DFT results

With r²SCAN, we obtain for tetragonal BaAl3Si [I4mm] a phonon-limited resistivity along the most conductive direction at 300 K of 20.36 μΩ·cm, a ratio of the largest to the smallest principal resistivity of 3.46, a ρph(77 K) from Ziman's formula with r2SCAN of 3.70 μΩ·cm, a r2SCAN relative temperature coefficient of the electron-phonon resistivity, d(ln ρ)/dT, at 300 K of 0.376 % per K, an electron transport lifetime τtr at 300 K (Drude model, r2SCAN) of 9.9 fs and a plasma energy ħω_p (r2SCAN) of 4.30 eV.
Calculations on tetragonal MgCuGe [P4/nmm] with PBEsol yield a phonon-limited resistivity along the most conductive direction at 300 K of 7.39 μΩ·cm, a ratio of the largest to the smallest principal resistivity of 1.67, a resistivity due to phonon scattering at 77 K, calculated with Ziman's formula of 1.33 μΩ·cm, a phonon-limited TCR at 300 K of 0.36 % per K, a Drude relaxation time at 300 K of 15.7 fs and a plasma frequency (PBEsol) of 6.04 eV.
Calculations on RbSc3Bi2Te2 [R-3m] with PBEsol yield a phonon-limited resistivity along the most conductive direction at 300 K of 39.47 μΩ·cm, a ratio of the largest to the smallest principal resistivity of 10.59, a resistivity due to phonon scattering at 77 K, calculated with Ziman's formula of 9.27 μΩ·cm, a phonon-limited TCR at 300 K of 0.36 % per K, a Drude relaxation time at 300 K of 27.5 fs and a plasma frequency (PBEsol) of 1.77 eV.
With PBEsol, we obtain for NbTc2Ge [Fm-3m] a phonon-limited resistivity along the most conductive direction at 300 K of 15.94 μΩ·cm, a ratio of the largest to the smallest principal resistivity of 1.00, a resistivity due to phonon scattering at 77 K, calculated with Ziman's formula of 2.08 μΩ·cm, a phonon-limited TCR at 300 K of 0.37 % per K, a Drude relaxation time at 300 K of 15.9 fs and a plasma frequency (PBEsol) of 4.39 eV.
Calculations on trigonal Sc2InTi2N3 [P3m1] with PBEsol yield a phonon-limited resistivity along the most conductive direction at 300 K of 46.56 μΩ·cm, a ratio of the largest to the smallest principal resistivity of 3.73, a resistivity due to phonon scattering at 77 K, calculated with Ziman's formula of 2.88 μΩ·cm, a phonon-limited TCR at 300 K of 0.48 % per K, a Drude relaxation time at 300 K of 10.8 fs and a plasma frequency (PBEsol) of 2.71 eV.
Calculations on tetragonal SrMg2Si2 [I4/mmm] with r²SCAN yield a phonon-limited resistivity along the most conductive direction at 300 K of 36.88 μΩ·cm, a ratio of the largest to the smallest principal resistivity of 1.30, a ρph(77 K) from Ziman's formula with r2SCAN of 5.61 μΩ·cm, a r2SCAN relative temperature coefficient of the electron-phonon resistivity, d(ln ρ)/dT, at 300 K of 0.379 % per K, an electron transport lifetime τtr at 300 K (Drude model, r2SCAN) of 16.8 fs and a plasma energy ħω_p (r2SCAN) of 2.58 eV.
Calculations on tetragonal LiPdH [P4/mmm] with r²SCAN yield a phonon-limited resistivity along the most conductive direction at 300 K of 8.31 μΩ·cm, a ratio of the largest to the smallest principal resistivity of 1.49, a ρph(77 K) from Ziman's formula with r2SCAN of 0.76 μΩ·cm, a r2SCAN relative temperature coefficient of the electron-phonon resistivity, d(ln ρ)/dT, at 300 K of 0.504 % per K, an electron transport lifetime τtr at 300 K (Drude model, r2SCAN) of 13.3 fs and a plasma energy ħω_p (r2SCAN) of 5.87 eV.
With PBEsol, we obtain for orthorhombic LaRh [Pnma] a phonon-limited resistivity along the most conductive direction at 300 K of 29.77 μΩ·cm, a ratio of the largest to the smallest principal resistivity of 2.09, a resistivity due to phonon scattering at 77 K, calculated with Ziman's formula of 9.20 μΩ·cm, a phonon-limited TCR at 300 K of 0.34 % per K, a Drude relaxation time at 300 K of 14.3 fs and a plasma frequency (PBEsol) of 2.86 eV.
Calculations on hexagonal Tl2TaNbSe4 [P-6m2] with PBEsol yield a phonon-limited resistivity along the most conductive direction at 300 K of 129.46 μΩ·cm, a ratio of the largest to the smallest principal resistivity of 1.69 and an electrical resistivity of a square nanowire 8 nm wide at 300 K of 197.3 μΩ·cm.
Calculations on tetragonal CaNiBN [P4/nmm] with PBEsol yield a phonon-limited resistivity along the most conductive direction at 300 K of 31.07 μΩ·cm, a ratio of the largest to the smallest principal resistivity of 4.27, a resistivity due to phonon scattering at 77 K, calculated with Ziman's formula of 2.73 μΩ·cm, a phonon-limited TCR at 300 K of 0.48 % per K, a Drude relaxation time at 300 K of 21.1 fs and a plasma frequency (PBEsol) of 2.36 eV.
With PBEsol, we obtain for tetragonal CaNi2Si2 [I4/mmm] a phonon-limited resistivity along the most conductive direction at 300 K of 11.74 μΩ·cm, a ratio of the largest to the smallest principal resistivity of 1.11, a resistivity due to phonon scattering at 77 K, calculated with Ziman's formula of 1.69 μΩ·cm, a phonon-limited TCR at 300 K of 0.38 % per K, a Drude relaxation time at 300 K of 13.2 fs and a plasma frequency (PBEsol) of 5.42 eV.
Calculations on hexagonal KSrAu2Sb2 [P-6m2] with PBEsol yield a phonon-limited resistivity along the most conductive direction at 300 K of 22.73 μΩ·cm, a ratio of the largest to the smallest principal resistivity of 8.40, a resistivity due to phonon scattering at 77 K, calculated with Ziman's formula of 7.12 μΩ·cm, a phonon-limited TCR at 300 K of 0.34 % per K, a Drude relaxation time at 300 K of 11.8 fs and a plasma frequency (PBEsol) of 3.59 eV.
Calculations on orthorhombic Cu3Se2S [Amm2] with PBEsol yield a phonon-limited resistivity along the most conductive direction at 300 K of 17.45 μΩ·cm, a ratio of the largest to the smallest principal resistivity of 6.89, a resistivity due to phonon scattering at 77 K, calculated with Ziman's formula of 5.35 μΩ·cm, a phonon-limited TCR at 300 K of 0.36 % per K, a Drude relaxation time at 300 K of 17.1 fs and a plasma frequency (PBEsol) of 3.17 eV.
With PBEsol, we obtain for 211 MAX phase Zr2AlC a phonon-limited resistivity along the most conductive direction at 300 K of 15.01 μΩ·cm, a ratio of the largest to the smallest principal resistivity of 4.19, a resistivity due to phonon scattering at 77 K, calculated with Ziman's formula of 2.62 μΩ·cm, a phonon-limited TCR at 300 K of 0.39 % per K, a Drude relaxation time at 300 K of 17.0 fs and a plasma frequency (PBEsol) of 3.78 eV.
With PBEsol, we obtain for Nb5Mo2Re [P4/mmm] a phonon-limited resistivity along the most conductive direction at 300 K of 6.25 μΩ·cm, a ratio of the largest to the smallest principal resistivity of 1.86 and an electrical resistivity of a square nanowire 8 nm wide at 300 K of 14.7 μΩ·cm.
Calculations on orthorhombic YbYSn4 [Amm2] with r²SCAN yield a phonon-limited resistivity along the most conductive direction at 300 K of 19.69 μΩ·cm, a ratio of the largest to the smallest principal resistivity of 1.82, a ρph(77 K) from Ziman's formula with r2SCAN of 5.68 μΩ·cm, a r2SCAN relative temperature coefficient of the electron-phonon resistivity, d(ln ρ)/dT, at 300 K of 0.344 % per K, an electron transport lifetime τtr at 300 K (Drude model, r2SCAN) of 7.6 fs and a plasma energy ħω_p (r2SCAN) of 4.87 eV.
Calculations on Pt2Be [I4/mmm] with r²SCAN yield a phonon-limited resistivity along the most conductive direction at 300 K of 3.96 μΩ·cm, a ratio of the largest to the smallest principal resistivity of 2.12, a ρph(77 K) from Ziman's formula with r2SCAN of 0.84 μΩ·cm, a r2SCAN relative temperature coefficient of the electron-phonon resistivity, d(ln ρ)/dT, at 300 K of 0.365 % per K, an electron transport lifetime τtr at 300 K (Drude model, r2SCAN) of 16.4 fs and a plasma energy ħω_p (r2SCAN) of 7.87 eV.
Calculations on Ti2SiC MAX phase with PBEsol yield a phonon-limited resistivity along the most conductive direction at 300 K of 13.71 μΩ·cm, a ratio of the largest to the smallest principal resistivity of 1.09, a resistivity due to phonon scattering at 77 K, calculated with Ziman's formula of 1.30 μΩ·cm, a phonon-limited TCR at 300 K of 0.425 % per K, a Drude relaxation time at 300 K of 16.0 fs and a plasma frequency (PBEsol) of 4.66 eV.
Calculations on L12 LaPd3 [Pm-3m] with PBEsol yield a phonon-limited resistivity along the most conductive direction at 300 K of 7.44 μΩ·cm, a ratio of the largest to the smallest principal resistivity of 1.00, a resistivity due to phonon scattering at 77 K, calculated with Ziman's formula of 1.42 μΩ·cm, a phonon-limited TCR at 300 K of 0.35 % per K, a Drude relaxation time at 300 K of 31.4 fs and a plasma frequency (PBEsol) of 4.58 eV.
With r²SCAN, we obtain for tetragonal CsRu2As2 [I4/mmm] a phonon-limited resistivity along the most conductive direction at 300 K of 22.79 μΩ·cm.
Calculations on hexagonal Sr2Ga2I [P6_3/mmc] with PBEsol yield a phonon-limited resistivity along the most conductive direction at 300 K of 69.42 μΩ·cm, a ratio of the largest to the smallest principal resistivity of 5.30, a resistivity due to phonon scattering at 77 K, calculated with Ziman's formula of 19.77 μΩ·cm, a phonon-limited TCR at 300 K of 0.34 % per K, a Drude relaxation time at 300 K of 12.3 fs and a plasma frequency (PBEsol) of 2.04 eV.
Calculations on tetragonal YCo2Si2 [I4/mmm] with PBEsol yield a phonon-limited resistivity along the most conductive direction at 300 K of 9.78 μΩ·cm, a ratio of the largest to the smallest principal resistivity of 1.79, a resistivity due to phonon scattering at 77 K, calculated with Ziman's formula of 1.45 μΩ·cm, a phonon-limited TCR at 300 K of 0.40 % per K, a Drude relaxation time at 300 K of 22.3 fs and a plasma frequency (PBEsol) of 3.98 eV.
With r²SCAN, we obtain for tetragonal ZrTi3As2 [P4/mmm] a phonon-limited resistivity along the most conductive direction at 300 K of 18.73 μΩ·cm, a ratio of the largest to the smallest principal resistivity of 3.77, a ρph(77 K) from Ziman's formula with r2SCAN of 2.71 μΩ·cm, a r2SCAN relative temperature coefficient of the electron-phonon resistivity, d(ln ρ)/dT, at 300 K of 0.387 % per K, an electron transport lifetime τtr at 300 K (Drude model, r2SCAN) of 16.6 fs and a plasma energy ħω_p (r2SCAN) of 3.45 eV.
Calculations on tetragonal CaAg2Ge2 [I4/mmm] with r²SCAN yield a phonon-limited resistivity along the most conductive direction at 300 K of 8.43 μΩ·cm, a ratio of the largest to the smallest principal resistivity of 1.70, a ρph(77 K) from Ziman's formula with r2SCAN of 2.07 μΩ·cm, a r2SCAN relative temperature coefficient of the electron-phonon resistivity, d(ln ρ)/dT, at 300 K of 0.35 % per K, an electron transport lifetime τtr at 300 K (Drude model, r2SCAN) of 14.4 fs and a plasma energy ħω_p (r2SCAN) of 5.40 eV.